Relaxed structures from a DFT study of Ir on Ge's site in Ge4SeS3 (P-1)

They can include metastable forms and reference structures, such as a clean host or a free molecule. Learned potentials proposed many of the starting structures, and made any amorphous part.

A periodic cell (Ge31IrS24Se8, charge +1), relaxed in r2SCAN+rVV10 with forces of up to 0.17 eV/Å left:
64
Lattice="2.3529 -11.3034 -0.0003 -11.5463 -0.0593 -0.0006 -3.515 2.8268 -10.6645" pbc="T T T"
Ge -6.739 -7.457 -9.402
Ge -8.054 -1.799 -9.413
Ge -5.684 1.097 -9.355
Ge -2.153 -1.923 -9.252
Ge -11.392 0.936 -9.348
S -9.132 -7.919 -9.095
Ge -1.113 -7.1 -9.117
Ge -4.327 -4.633 -9.149
S -4.566 -2.213 -9.103
S -13.774 0.466 -9.061
S -8.08 0.64 -9.079
S -3.446 -7.767 -8.959
S -6.735 -5.036 -9.02
Ge -10.535 -4.672 -9.04
S -10.432 -2.225 -8.987
S -12.707 -4.978 -8.019
Se -7.494 -2.169 -6.954
S -10.891 0.596 -6.977
S -5.135 0.632 -7.036
Se -0.445 -7.914 -6.869
Se -6.301 -7.834 -6.903
S -9.592 -5.115 -6.911
Ge -4.999 -1.763 -6.763
Ge -9.473 -7.547 -6.736
S -3.996 -4.938 -6.687
Ge -7.257 -4.68 -6.662
Se -1.771 -2.08 -6.678
Ge -8.506 0.941 -6.7
Ge -2.75 0.895 -6.712
Ge -3.831 -7.366 -6.597
Ge -10.789 -1.782 -6.64
Ir -1.873 -4.381 -5.699
Ge -1.787 -6.581 -4.215
Ge -11.265 -4.1 -4.202
Ge -5.467 -3.895 -4.135
Ge -3.125 -0.942 -4.087
Ge -9.88 -9.541 -4.02
Ge -4.221 -9.452 -4.04
Ge -7.676 -6.82 -4.024
Ge -8.978 -1.072 -4.04
S -1.841 -8.982 -3.834
Se -10.896 -6.494 -3.78
S -8.955 -3.514 -3.848
S -3.026 -3.448 -3.835
Se -6.434 -0.696 -3.818
S -7.519 -9.204 -3.683
Se -5.199 -6.39 -3.74
Se -12.154 -0.748 -3.739
S -2.331 -6.243 -1.868
S -0.126 -3.528 -1.874
S -5.919 -3.497 -1.742
S -3.571 -0.577 -1.71
S -4.595 -9.172 -1.642
S 1.14 -9.149 -1.649
S -8.097 -6.344 -1.643
S -9.274 -0.725 -1.644
Ge -2.448 -3.893 -1.465
Ge -1.282 -9.446 -1.436
Ge -8.308 -3.923 -1.437
Ge -7.008 -9.587 -1.312
Ge -10.446 -6.8 -1.264
Ge -4.662 -6.759 -1.289
Ge -11.641 -1.164 -1.293
Ge -5.946 -1.068 -1.345

A periodic cell (Ge31IrS24Se8, charge -1), relaxed in r2SCAN+rVV10:
64
Lattice="2.3529 -11.3034 -0.0003 -11.5463 -0.0593 -0.0006 -3.515 2.8268 -10.6645" pbc="T T T"
Ge -12.609 -7.463 -9.557
Ge -10.318 -4.656 -9.525
Ge -6.805 -7.477 -9.393
Ge -8.09 -1.79 -9.404
Ge -5.681 1.001 -9.373
S -12.653 -5.083 -9.309
Ge -4.375 -4.696 -9.259
Ge -11.421 0.902 -9.328
Ge -2.174 -1.958 -9.158
S -9.18 -7.951 -9.112
S -3.455 -7.883 -9.123
S -10.472 -2.249 -9.067
S -8.085 0.622 -9.065
S -6.798 -5.049 -9.046
S -4.577 -2.284 -9.023
S -13.792 0.443 -9.019
Se -0.588 -7.734 -7.053
S -9.756 -5.081 -7.139
S -3.723 -5.183 -6.964
S -10.924 0.531 -6.972
S -5.143 0.603 -7.014
Se -6.321 -7.853 -6.927
Se -7.553 -2.173 -6.921
Ge -9.637 -7.456 -6.766
Ge -3.756 -7.508 -6.756
Ge -7.412 -4.712 -6.724
Ge -5.016 -1.795 -6.678
Ge -8.56 0.935 -6.682
Ge -2.782 1.04 -6.681
Se -1.83 -2.215 -6.604
Ge -10.792 -1.909 -6.623
Ir -2.215 -4.397 -5.295
Ge -11.462 -4.026 -4.435
Ge -9.913 -9.501 -4.01
Ge -4.261 -9.358 -4.003
Ge -7.732 -6.798 -3.973
Ge -8.806 -1.304 -3.982
Ge -3.085 -0.926 -3.977
Ge -1.819 -6.41 -3.922
Ge -5.645 -3.717 -3.924
S -1.903 -8.844 -3.801
Se -5.259 -6.264 -3.784
Se -6.354 -0.588 -3.751
S -7.538 -9.208 -3.681
Se -10.963 -6.401 -3.731
S -8.408 -3.627 -3.661
Se -12.131 -0.704 -3.718
S -3.051 -3.322 -3.518
S -0.034 -3.519 -1.849
S 1.123 -9.159 -1.635
S -4.644 -9.082 -1.617
S -7.968 -6.38 -1.59
S -2.352 -6.17 -1.643
S -9.229 -0.765 -1.62
S -3.535 -0.468 -1.633
S -5.744 -3.424 -1.531
Ge -1.287 -9.345 -1.402
Ge -7.017 -9.635 -1.335
Ge -4.772 -6.645 -1.308
Ge -8.163 -3.923 -1.329
Ge -11.601 -1.227 -1.273
Ge -5.883 -0.981 -1.265
Ge -2.284 -3.808 -1.204
Ge -10.248 -6.894 -0.915

A periodic cell (Ge31IrS24Se8, charge -1, atomic moments summing to 1.5 μB), relaxed in r2SCAN+rVV10:
64
Lattice="2.3529 -11.3034 -0.0003 -11.5463 -0.0593 -0.0006 -3.515 2.8268 -10.6645" pbc="T T T"
Ge -12.61 -7.428 -9.523
Ge -10.296 -4.647 -9.472
Ge -6.787 -7.446 -9.393
Ge -8.034 -1.778 -9.428
Ge -5.678 1.064 -9.368
S -12.652 -5.05 -9.257
Ge -11.421 0.967 -9.347
Ge -13.69 -1.924 -9.249
S -9.169 -7.908 -9.089
S -3.436 -7.827 -9.06
Ge -4.328 -4.689 -9.139
S -10.403 -2.223 -9.07
S -13.799 0.528 -9.064
S -8.07 0.644 -9.077
S -6.779 -5.026 -9.044
S -4.528 -2.258 -9.045
S -9.749 -5.054 -7.097
Se -0.566 -7.717 -7.025
Se -7.483 -2.167 -6.959
S -10.885 0.583 -6.999
S -5.128 0.63 -7.024
Se -6.29 -7.824 -6.917
S -3.847 -5.025 -6.782
Se -1.702 -2.148 -6.751
Ge -9.619 -7.426 -6.734
Ge -3.762 -7.391 -6.661
Ge -7.387 -4.698 -6.711
Ge -10.781 -1.834 -6.687
Ge -4.972 -1.77 -6.712
Ge -8.524 0.961 -6.697
Ge -2.756 1.039 -6.705
Ir -1.964 -4.306 -5.357
Ge -1.802 -6.47 -4.137
Ge -11.362 -4.145 -4.092
Ge -9.933 -9.514 -3.981
Ge -4.106 -9.475 -4.016
Ge -7.714 -6.776 -3.989
Ge -5.492 -3.836 -3.989
Ge -8.964 -1.141 -4.003
Ge -3.195 -0.92 -3.952
Se -5.203 -6.356 -3.75
S -8.886 -3.526 -3.76
Se -6.43 -0.721 -3.769
S -7.549 -9.173 -3.687
S -1.762 -9.126 -3.739
Se -12.199 -0.746 -3.75
Se -10.901 -6.498 -3.638
S -3.113 -3.362 -3.624
S -2.331 -6.236 -1.75
S -0.137 -3.515 -1.739
S -4.601 -9.161 -1.634
S 1.166 -9.238 -1.595
S -8.014 -6.324 -1.598
S -5.914 -3.49 -1.627
S -9.303 -0.703 -1.621
S -3.56 -0.615 -1.588
Ge -1.275 -9.457 -1.389
Ge -8.326 -3.913 -1.394
Ge -7.002 -9.579 -1.342
Ge -4.674 -6.733 -1.287
Ge -2.444 -3.902 -1.267
Ge -5.943 -1.061 -1.281
Ge -0.144 -1.086 -1.285
Ge -10.249 -6.953 -0.86

A periodic cell (Ge31IrS24Se8, charge -3), relaxed in r2SCAN+rVV10 with forces of up to 0.10 eV/Å left:
64
Lattice="2.3529 -11.3034 -0.0003 -11.5463 -0.0593 -0.0006 -3.515 2.8268 -10.6645" pbc="T T T"
Ge -12.488 -7.545 -9.557
Ge -4.372 -4.576 -9.522
Ge -8.095 -1.777 -9.39
S -3.289 -7.877 -9.33
Ge -6.738 -7.423 -9.349
Ge -10.385 -4.671 -9.305
Ge -2.295 -1.813 -9.274
Ge -11.44 0.977 -9.275
Ge -5.616 0.993 -9.332
S -12.764 -5.188 -9.215
S -9.129 -7.889 -9.086
S -4.7 -2.088 -9.118
S -8.058 0.653 -9.055
S -6.82 -5.028 -9.018
S -10.49 -2.225 -9.048
S -13.846 0.587 -9.043
Ir -2.917 -4.719 -7.657
Ge -3.403 -7.002 -7.077
Se -0.482 -7.778 -7.006
S -9.923 -5.018 -7.036
S -10.899 0.587 -6.964
S -5.25 0.925 -7.017
Se -6.088 -7.76 -6.949
Se -1.822 -2.341 -6.859
Se -7.578 -2.171 -6.879
Ge -9.563 -7.35 -6.753
Ge -7.265 -4.718 -6.69
Ge -10.886 -1.872 -6.677
Ge -5.022 -1.82 -6.711
Ge -8.45 1.033 -6.699
Ge -2.888 1.013 -6.702
S -4.733 -4.251 -6.338
Ge -9.906 -9.558 -4.037
Ge -4.147 -9.527 -3.993
Ge -1.883 -6.709 -4.01
Ge -5.224 -3.903 -3.959
Ge -8.815 -1.187 -3.98
Ge -3.07 -1.154 -3.998
Ge -7.673 -6.758 -3.934
Ge -11.038 -3.937 -3.945
S -7.54 -9.183 -3.688
S -1.784 -9.116 -3.696
Se -10.913 -6.446 -3.675
Se -5.139 -6.431 -3.717
Se -12.114 -0.786 -3.746
Se -6.331 -0.755 -3.692
S -8.676 -3.56 -3.579
S -2.877 -3.528 -3.577
S 1.18 -9.211 -1.664
S -4.611 -9.188 -1.604
S -2.315 -6.318 -1.626
S 0.003 -3.532 -1.572
S -9.238 -0.712 -1.6
S -3.481 -0.671 -1.608
S -7.985 -6.383 -1.539
Ge -6.997 -9.596 -1.317
Ge -1.219 -9.548 -1.299
S -5.782 -3.533 -1.338
Ge -4.677 -6.761 -1.23
Ge -8.138 -3.957 -1.166
Ge -2.396 -3.91 -1.225
Ge -11.599 -1.17 -1.241
Ge -5.834 -1.129 -1.159
Ge -10.355 -6.893 -1.091

A periodic cell (Ge31IrS24Se8, charge -2, atomic moments summing to 0.7 μB), relaxed in r2SCAN+rVV10:
64
Lattice="2.3529 -11.3034 -0.0003 -11.5463 -0.0593 -0.0006 -3.515 2.8268 -10.6645" pbc="T T T"
Ge -12.493 -7.549 -9.525
Ge -4.361 -4.569 -9.493
Ge -8.113 -1.777 -9.43
S -3.286 -7.9 -9.253
Ge -6.732 -7.421 -9.35
Ge -10.385 -4.688 -9.299
Ge -2.287 -1.765 -9.341
Ge -11.407 0.984 -9.296
Ge -5.614 0.978 -9.35
S -12.762 -5.196 -9.155
S -4.71 -2.062 -9.158
S -9.12 -7.894 -9.083
S -13.819 0.606 -9.066
S -8.042 0.648 -9.05
S -6.825 -5.023 -9.03
S -10.494 -2.242 -9.042
Ir -2.931 -4.686 -7.586
Se -0.482 -7.81 -6.978
Ge -3.406 -7.016 -7.004
S -9.888 -5.038 -7.023
S -10.896 0.589 -6.972
S -5.173 0.781 -7.001
Se -6.082 -7.759 -6.94
Se -1.867 -2.316 -6.919
Se -7.578 -2.169 -6.892
Ge -5.081 -1.796 -6.824
Ge -9.552 -7.39 -6.743
Ge -7.315 -4.713 -6.71
Ge -10.908 -1.858 -6.679
Ge -8.456 1.031 -6.69
Ge -2.782 0.977 -6.707
S -4.718 -4.186 -6.33
Ge -9.896 -9.563 -4.028
Ge -4.135 -9.53 -3.997
Ge -1.879 -6.711 -4.001
Ge -8.825 -1.185 -3.968
Ge -3.089 -1.126 -3.958
Ge -7.672 -6.763 -3.946
Ge -11.052 -3.946 -3.944
Ge -5.268 -3.877 -3.887
Se -12.122 -0.796 -3.756
S -7.53 -9.185 -3.693
S -1.775 -9.121 -3.694
Se -10.909 -6.456 -3.675
Se -5.143 -6.409 -3.731
Se -6.325 -0.766 -3.713
S -8.69 -3.562 -3.586
S -2.909 -3.502 -3.569
S 1.188 -9.217 -1.652
S -4.608 -9.181 -1.615
S -2.312 -6.314 -1.62
S -0.007 -3.528 -1.575
S -9.234 -0.712 -1.6
S -3.475 -0.66 -1.586
S -7.999 -6.385 -1.548
Ge -6.993 -9.591 -1.325
Ge -1.216 -9.536 -1.306
S -5.785 -3.529 -1.341
Ge -11.598 -1.165 -1.253
Ge -4.675 -6.76 -1.241
Ge -8.157 -3.965 -1.183
Ge -2.406 -3.904 -1.238
Ge -5.841 -1.11 -1.174
Ge -10.364 -6.893 -1.122

A periodic cell (Ge31IrS24Se8, atomic moments summing to 0.8 μB), relaxed in r2SCAN+rVV10 with forces of up to 0.12 eV/Å left:
64
Lattice="2.3529 -11.3034 -0.0003 -11.5463 -0.0593 -0.0006 -3.515 2.8268 -10.6645" pbc="T T T"
Ge -6.758 -7.445 -9.411
Ge -8.025 -1.808 -9.411
Ge -13.685 -1.907 -9.278
Ge -11.401 0.976 -9.35
Ge -5.639 1.071 -9.336
Ge -4.326 -4.652 -9.157
S -9.144 -7.891 -9.076
Ge -1.113 -7.078 -9.119
S -4.544 -2.225 -9.089
S -13.784 0.554 -9.07
S -8.042 0.63 -9.075
S -3.429 -7.799 -8.955
S -6.754 -5.031 -9.028
Ge -10.543 -4.651 -9.042
S -10.405 -2.21 -8.989
S -12.733 -4.924 -8.042
S -10.859 0.627 -6.983
S -5.104 0.616 -7.012
Se -0.47 -7.877 -6.862
Se -6.302 -7.834 -6.908
S -9.611 -5.088 -6.904
Se -7.468 -2.175 -6.949
Se -1.751 -1.975 -6.753
Ge -9.502 -7.514 -6.706
S -4.026 -4.966 -6.716
Ge -7.255 -4.687 -6.659
Ge -4.967 -1.779 -6.747
Ge -8.482 0.948 -6.699
Ge -2.713 0.905 -6.69
Ge -3.845 -7.368 -6.593
Ge -10.803 -1.748 -6.644
Ir -1.895 -4.334 -5.736
Ge -1.826 -6.575 -4.386
Ge -11.294 -4.125 -4.268
Ge -5.471 -3.896 -4.101
Ge -9.919 -9.522 -3.991
Ge -4.132 -9.5 -4.021
Ge -7.716 -6.794 -3.983
Ge -8.962 -1.105 -4.028
Ge -3.153 -0.934 -4.039
S -3.032 -3.444 -3.856
S -1.784 -9.154 -3.776
Se -10.905 -6.51 -3.797
S -8.926 -3.521 -3.834
Se -6.427 -0.742 -3.796
S -7.548 -9.183 -3.678
Se -5.23 -6.396 -3.735
Se -12.172 -0.731 -3.738
S -2.334 -6.269 -1.905
S -0.13 -3.531 -1.902
S -5.899 -3.526 -1.71
S -3.544 -0.666 -1.659
S -4.597 -9.183 -1.638
S 1.125 -9.143 -1.621
S -8.132 -6.334 -1.606
S -9.287 -0.72 -1.642
Ge -2.441 -3.937 -1.485
Ge -1.294 -9.504 -1.434
Ge -8.316 -3.911 -1.44
Ge -7.012 -9.581 -1.322
Ge -4.635 -6.761 -1.294
Ge 1.039 -6.723 -1.285
Ge -11.659 -1.183 -1.3
Ge -5.922 -1.104 -1.32

A periodic cell (Ge31IrS24Se8, charge +1), relaxed in r2SCAN+rVV10 with forces of up to 0.23 eV/Å left:
64
Lattice="2.3529 -11.3034 -0.0003 -11.5463 -0.0593 -0.0006 -3.515 2.8268 -10.6645" pbc="T T T"
Ir -12.842 -7.27 -10.269
Ge -6.731 -7.434 -9.468
Ge -10.348 -4.636 -9.46
Ge -5.682 1.088 -9.466
Ge -2.201 -1.852 -9.414
Ge -7.97 -1.834 -9.413
S -3.419 -7.785 -9.3
S -12.742 -5.053 -9.314
Ge -4.517 -4.605 -9.349
Ge -11.308 0.907 -9.336
S -13.73 0.485 -9.165
S -9.05 -7.946 -9.142
S -6.892 -5.033 -9.06
S -10.363 -2.24 -9.106
S -4.59 -2.191 -9.068
S -8.031 0.594 -9.113
Se -0.579 -7.751 -7.862
S -9.806 -5.069 -7.128
S -5.135 0.683 -7.133
Se -6.189 -7.855 -6.976
S -3.951 -5.041 -7.027
S -10.84 0.558 -6.972
Ge -2.768 1.189 -6.955
Ge -9.782 -7.48 -6.931
Se -7.489 -2.186 -6.91
Se -1.686 -2.204 -6.933
Ge -3.66 -7.44 -6.842
Ge -1.562 -4.77 -6.829
Ge -7.424 -4.736 -6.717
Ge -10.715 -1.864 -6.732
Ge -4.966 -1.721 -6.722
Ge -8.441 0.935 -6.743
Ge -8.852 -1.153 -3.984
Ge -7.738 -6.826 -3.859
Ge -5.317 -3.859 -3.945
Ge -3.046 -1.057 -3.913
Ge -9.887 -9.548 -3.826
Ge -4.283 -9.481 -3.832
Ge -2.017 -6.672 -3.846
Ge -11.147 -3.823 -3.846
Se -5.22 -6.401 -3.701
Se -6.363 -0.712 -3.695
Se -11.035 -6.369 -3.635
S -8.746 -3.539 -3.613
S -2.939 -3.457 -3.602
S -1.904 -9.07 -3.539
Se -12.118 -0.704 -3.408
S -7.589 -9.203 -3.312
S -5.791 -3.536 -1.584
S -3.529 -0.652 -1.576
S 1.092 -9.098 -1.466
S -8.112 -6.319 -1.535
S -2.393 -6.258 -1.494
S -9.162 -0.786 -1.529
S -4.799 -9.168 -1.418
S -0.055 -3.361 -1.424
Ge -8.177 -3.909 -1.259
Ge -1.359 -9.558 -1.175
Ge -4.796 -6.7 -1.177
Ge -2.474 -3.816 -1.217
Ge -5.87 -1.129 -1.212
Ge 1.058 -6.614 -1.12
Ge -7.117 -9.81 -1.002
Ge -11.445 -1.011 -0.965

A periodic cell (Ge31IrS24Se8, charge -1), relaxed in r2SCAN+rVV10 with forces of up to 0.20 eV/Å left:
64
Lattice="2.3529 -11.3034 -0.0003 -11.5463 -0.0593 -0.0006 -3.515 2.8268 -10.6645" pbc="T T T"
Ir -12.805 -7.207 -10.264
Ge -5.68 1.052 -9.462
Ge -6.716 -7.426 -9.428
Ge -10.403 -4.539 -9.405
Ge -13.629 -1.965 -9.355
Ge -7.968 -1.773 -9.413
S -3.414 -7.815 -9.298
Ge -4.447 -4.647 -9.325
Ge -11.303 0.962 -9.328
S -9.046 -7.896 -9.126
S -12.741 -4.769 -9.131
S -4.497 -2.234 -9.062
S -13.699 0.529 -9.134
S -8.04 0.649 -9.074
S -6.848 -5.022 -9.039
S -10.331 -2.14 -9.033
Se -0.575 -7.663 -7.841
S -9.758 -5.009 -7.084
S -5.077 0.668 -7.116
S -3.907 -5.044 -6.994
Se -6.159 -7.821 -6.934
Ge -9.784 -7.426 -6.915
Ge -3.602 -7.443 -6.86
Se -7.436 -2.155 -6.928
S -10.823 0.659 -6.941
Ge -2.734 1.256 -6.931
Ge -1.514 -4.643 -6.757
Se -1.679 -2.052 -6.84
Ge -7.384 -4.697 -6.7
Ge -4.907 -1.727 -6.724
Ge -8.429 0.982 -6.695
Ge -10.706 -1.742 -6.644
Ge -7.812 -6.826 -3.857
Ge -2.048 -6.801 -3.897
Ge -11.16 -3.992 -3.938
Ge -5.316 -3.856 -3.929
Ge -8.937 -1.115 -3.88
Ge -2.989 -1.113 -3.901
Ge -9.94 -9.701 -3.797
Ge -4.311 -9.509 -3.81
Se -11.04 -6.59 -3.817
Se -5.288 -6.397 -3.686
S -8.748 -3.529 -3.67
Se -6.398 -0.717 -3.714
S -1.928 -9.173 -3.555
S -2.933 -3.53 -3.629
S -7.646 -9.21 -3.352
Se -12.094 -0.84 -3.398
S -8.224 -6.265 -1.559
S 0.049 -3.829 -1.609
S -5.818 -3.521 -1.579
S -2.427 -6.393 -1.539
S -9.146 -0.768 -1.476
S -3.528 -0.708 -1.549
S -4.877 -9.153 -1.401
S 1.082 -9.129 -1.434
Ge 0.899 -6.496 -1.282
Ge -2.294 -3.959 -1.277
Ge -8.241 -3.854 -1.322
Ge -1.328 -9.621 -1.168
Ge -4.822 -6.726 -1.177
Ge -5.885 -1.11 -1.235
Ge -7.229 -9.83 -1.043
Ge 0.009 -0.888 -0.619

A periodic cell (Ge31IrS24Se8, charge -1, atomic moments summing to 1.5 μB), relaxed in r2SCAN+rVV10 with forces of up to 0.15 eV/Å left:
64
Lattice="2.3529 -11.3034 -0.0003 -11.5463 -0.0593 -0.0006 -3.515 2.8268 -10.6645" pbc="T T T"
Ir -1.343 -7.146 -10.222
Ge -5.728 1.098 -9.459
Ge -6.717 -7.469 -9.418
Ge -10.369 -4.6 -9.446
Ge -13.712 -1.928 -9.391
Ge -7.987 -1.819 -9.43
Ge -4.469 -4.656 -9.339
Ge -11.344 0.929 -9.35
S -3.539 -7.83 -9.211
S -12.735 -4.909 -9.21
S -9.079 -7.93 -9.127
S -10.364 -2.207 -9.071
S -4.558 -2.235 -9.06
S -13.754 0.505 -9.146
S -8.079 0.594 -9.085
S -6.854 -5.054 -9.046
Se -0.632 -7.734 -7.812
S -9.771 -5.057 -7.106
S -5.132 0.649 -7.119
S -3.931 -5.059 -7.008
S -10.875 0.586 -6.959
Se -6.276 -7.857 -6.906
Ge -9.822 -7.468 -6.906
Se -7.476 -2.189 -6.925
Se -1.7 -2.145 -6.884
Ge -2.779 1.195 -6.92
Ge -3.718 -7.472 -6.809
Ge -1.538 -4.727 -6.796
Ge -7.4 -4.728 -6.702
Ge -10.736 -1.819 -6.688
Ge -4.958 -1.742 -6.717
Ge -8.487 0.934 -6.702
Ge -4.164 -9.467 -3.861
Ge -7.716 -6.859 -3.852
Ge -1.934 -6.74 -3.931
Ge -11.163 -3.889 -3.864
Ge -5.317 -3.868 -3.922
Ge -8.94 -1.064 -3.862
Ge -3.027 -1.071 -3.885
Ge -9.862 -9.584 -3.781
Se -10.956 -6.467 -3.77
S -1.741 -9.134 -3.682
Se -5.198 -6.397 -3.686
Se -6.401 -0.71 -3.715
S -8.767 -3.482 -3.639
S -2.944 -3.482 -3.607
S -7.579 -9.194 -3.269
Se -12.12 -0.743 -3.35
S -8.144 -6.267 -1.552
S -2.296 -6.336 -1.565
S -5.823 -3.516 -1.577
S -3.567 -0.634 -1.564
S -4.509 -9.19 -1.518
S -0.005 -3.614 -1.526
S 1.066 -9.084 -1.42
S -9.195 -0.741 -1.44
Ge -1.409 -9.516 -1.276
Ge -8.224 -3.861 -1.302
Ge -2.337 -3.916 -1.253
Ge -4.65 -6.846 -1.201
Ge 1.009 -6.555 -1.232
Ge -5.91 -1.096 -1.24
Ge -7.214 -9.753 -0.805
Ge -11.506 -0.887 -0.763

A periodic cell (Ge31IrS24Se8, charge -3), relaxed in r2SCAN+rVV10 with forces of up to 0.14 eV/Å left:
64
Lattice="2.3529 -11.3034 -0.0003 -11.5463 -0.0593 -0.0006 -3.515 2.8268 -10.6645" pbc="T T T"
Ir -12.865 -7.191 -10.267
Ge -5.779 1.102 -9.451
Ge -6.701 -7.498 -9.384
Ge -10.412 -4.51 -9.376
Ge -13.651 -1.999 -9.357
Ge -8.063 -1.778 -9.42
Ge -11.382 0.967 -9.377
Ge -4.45 -4.691 -9.339
S -9.094 -7.895 -9.113
S -3.628 -7.852 -9.142
S -6.85 -5.075 -9.057
S -12.779 -4.769 -9.1
S -4.523 -2.271 -9.074
S -13.754 0.512 -9.144
S -10.423 -2.115 -8.986
S -8.143 0.613 -9.039
Se -0.657 -7.681 -7.831
S -5.115 0.631 -7.112
S -3.954 -5.067 -6.991
S -9.77 -5.038 -7.046
Se -6.335 -7.837 -6.867
Ge -9.85 -7.457 -6.885
Se -7.481 -2.184 -6.943
S -10.929 0.659 -6.943
Ge -2.762 1.226 -6.936
Ge -3.754 -7.491 -6.787
Se -1.752 -2.068 -6.818
Ge -7.399 -4.719 -6.706
Ge -1.567 -4.67 -6.74
Ge -4.955 -1.756 -6.736
Ge -8.552 0.953 -6.653
Ge -10.803 -1.717 -6.579
Ge -4.037 -9.519 -3.956
Ge -1.893 -6.792 -3.972
Ge -7.719 -6.881 -3.87
Ge -11.15 -3.927 -3.906
Ge -5.313 -3.903 -3.892
Ge -3.009 -1.076 -3.892
Ge -9.836 -9.604 -3.844
S -1.613 -9.182 -3.783
Se -10.922 -6.514 -3.835
Se -6.378 -0.759 -3.77
Se -5.191 -6.437 -3.685
S -8.772 -3.458 -3.657
Ge -8.983 -0.999 -3.741
S -2.945 -3.503 -3.612
Se -12.097 -0.781 -3.481
S -7.562 -9.186 -3.34
S -4.29 -9.287 -1.645
S -2.28 -6.383 -1.598
S -8.165 -6.256 -1.562
S 0.045 -3.782 -1.599
S -5.85 -3.509 -1.567
S -3.558 -0.638 -1.559
S 1.104 -9.105 -1.469
S -9.16 -0.722 -1.389
Ge -1.392 -9.511 -1.342
Ge 0.992 -6.567 -1.287
Ge -2.267 -3.97 -1.28
Ge -8.271 -3.837 -1.325
Ge -5.93 -1.056 -1.286
Ge -4.609 -6.996 -1.234
Ge -7.219 -9.64 -0.656
Ge -0.012 -0.803 -0.646

A periodic cell (Ge31IrS24Se8, charge -2, atomic moments summing to 0.7 μB), relaxed in r2SCAN+rVV10 with forces of up to 0.25 eV/Å left:
64
Lattice="2.3529 -11.3034 -0.0003 -11.5463 -0.0593 -0.0006 -3.515 2.8268 -10.6645" pbc="T T T"
Ir -1.35 -7.134 -10.232
Ge -6.712 -7.472 -9.416
Ge -10.401 -4.552 -9.436
Ge -13.672 -1.957 -9.372
Ge -7.995 -1.798 -9.424
Ge -11.372 0.949 -9.372
Ge -5.754 1.064 -9.447
Ge -4.447 -4.671 -9.34
S -3.574 -7.865 -9.197
S -9.094 -7.907 -9.14
S -6.84 -5.056 -9.051
S -12.747 -4.798 -9.143
S -4.529 -2.254 -9.064
S -13.763 0.523 -9.138
S -8.107 0.607 -9.058
S -10.358 -2.169 -9.039
Se -0.649 -7.681 -7.809
S -9.762 -5.04 -7.107
S -5.116 0.63 -7.103
S -3.922 -5.07 -7.004
S -10.896 0.629 -6.962
Se -6.288 -7.848 -6.897
Ge -9.828 -7.452 -6.914
Se -7.462 -2.188 -6.931
Ge -2.775 1.228 -6.917
Ge -3.714 -7.487 -6.809
Ge -1.53 -4.674 -6.763
Se -1.711 -2.08 -6.845
Ge -7.392 -4.726 -6.706
Ge -4.939 -1.761 -6.72
Ge -8.515 0.947 -6.676
Ge -10.752 -1.763 -6.641
Ge -1.92 -6.772 -3.955
Ge -4.143 -9.476 -3.873
Ge -11.15 -3.932 -3.905
Ge -5.32 -3.865 -3.914
Ge -3.018 -1.066 -3.894
Ge -9.842 -9.617 -3.803
Ge -7.722 -6.873 -3.849
Se -10.943 -6.518 -3.818
Ge -8.974 -1.036 -3.794
S -1.715 -9.162 -3.704
Se -5.203 -6.396 -3.686
S -8.762 -3.478 -3.656
Se -6.397 -0.716 -3.744
S -2.946 -3.491 -3.627
Se -12.116 -0.77 -3.409
S -7.573 -9.194 -3.268
S -2.291 -6.362 -1.592
S -8.163 -6.258 -1.558
S 0.032 -3.741 -1.595
S -5.834 -3.508 -1.575
S -3.561 -0.642 -1.561
S -4.464 -9.209 -1.54
S 1.081 -9.096 -1.432
S -9.171 -0.762 -1.414
Ge -1.39 -9.527 -1.292
Ge 0.986 -6.55 -1.274
Ge -2.284 -3.94 -1.289
Ge -8.251 -3.844 -1.319
Ge -5.923 -1.077 -1.272
Ge -4.632 -6.883 -1.218
Ge -7.249 -9.77 -0.741
Ge -0.038 -0.831 -0.635

A periodic cell (Ge31IrS24Se8, atomic moments summing to 0.8 μB), relaxed in r2SCAN+rVV10 with forces of up to 0.14 eV/Å left:
64
Lattice="2.3529 -11.3034 -0.0003 -11.5463 -0.0593 -0.0006 -3.515 2.8268 -10.6645" pbc="T T T"
Ir -12.824 -7.203 -10.227
Ge -5.674 1.086 -9.488
Ge -6.721 -7.435 -9.423
Ge -10.361 -4.592 -9.422
Ge -13.692 -1.925 -9.392
Ge -7.954 -1.813 -9.419
S -3.42 -7.8 -9.295
Ge -4.469 -4.637 -9.329
Ge -11.295 0.936 -9.336
S -12.716 -4.889 -9.214
S -13.716 0.514 -9.162
S -9.049 -7.926 -9.119
S -10.331 -2.195 -9.068
S -4.542 -2.221 -9.059
S -8.015 0.617 -9.107
S -6.856 -5.031 -9.035
Se -0.574 -7.707 -7.827
S -9.765 -5.043 -7.094
S -5.104 0.673 -7.149
S -3.911 -5.041 -7.003
S -10.818 0.597 -6.961
Se -6.167 -7.849 -6.944
Ge -9.778 -7.456 -6.904
Se -7.453 -2.174 -6.921
Se -1.676 -2.122 -6.889
Ge -2.754 1.218 -6.949
Ge -3.624 -7.44 -6.844
Ge -1.517 -4.699 -6.794
Ge -7.39 -4.717 -6.694
Ge -10.702 -1.813 -6.691
Ge -4.931 -1.722 -6.721
Ge -8.423 0.944 -6.722
Ge -7.783 -6.818 -3.865
Ge -2.039 -6.752 -3.878
Ge -11.179 -3.923 -3.871
Ge -5.319 -3.851 -3.936
Ge -8.917 -1.133 -3.921
Ge -3.01 -1.088 -3.888
Ge -9.922 -9.634 -3.776
Ge -4.301 -9.498 -3.818
Se -11.041 -6.507 -3.743
Se -5.261 -6.393 -3.691
Se -6.399 -0.713 -3.694
S -8.764 -3.531 -3.644
S -2.941 -3.496 -3.606
S -1.919 -9.135 -3.548
S -7.625 -9.199 -3.334
Se -12.11 -0.775 -3.334
S -8.17 -6.283 -1.555
S -5.812 -3.532 -1.581
S -3.544 -0.673 -1.553
S -2.41 -6.346 -1.522
S -0.005 -3.63 -1.519
S -9.17 -0.762 -1.488
S -4.848 -9.166 -1.407
S 1.081 -9.101 -1.413
Ge -8.219 -3.874 -1.301
Ge -1.367 -9.582 -1.164
Ge -4.805 -6.721 -1.181
Ge 0.976 -6.557 -1.222
Ge -2.354 -3.908 -1.245
Ge -5.888 -1.125 -1.216
Ge -7.188 -9.794 -1.021
Ge -11.482 -0.947 -0.744
